{"compound": "Ni3InGa2", "space_group": "P6/mmm, #191", "system": "(10-11)-oriented surface, no spin", "method": "r²SCAN", "electron work function [eV]": 4.3}
{"compound": "rhombohedral silver antimony telluride", "system": "(10-14)-oriented surface", "method": "r²SCAN+rVV10", "electron work function [eV]": 4.4}
{"compound": "YAl2 (yttrium dialuminide)", "space_group": "Fd-3m, #227", "system": "(331)-oriented surface", "method": "r²SCAN", "electron work function [eV]": 3.4}
{"compound": "Y4Ir7Ge6", "space_group": "Im-3m, #229", "system": "(211)-oriented surface", "method": "r²SCAN", "electron work function [eV]": 3.9}
{"compound": "Ti2ZnAl", "space_group": "P4/mmm, #123", "system": "(111)-oriented surface", "method": "r²SCAN", "electron work function [eV]": 4.3}
{"compound": "L10 MnPd", "space_group": "P4/mmm, #123", "system": "(212)-oriented surface", "method": "r²SCAN", "electron work function [eV]": 4.2}
{"compound": "Fe5Ir3", "space_group": "Cmmm, #65", "system": "(111)-oriented surface", "method": "r²SCAN+rVV10", "electron work function [eV]": 4.6}
{"compound": "Zr3N2", "space_group": "R-3c, #167", "system": "(01-12)-oriented surface", "method": "r²SCAN", "electron work function [eV]": 2.9}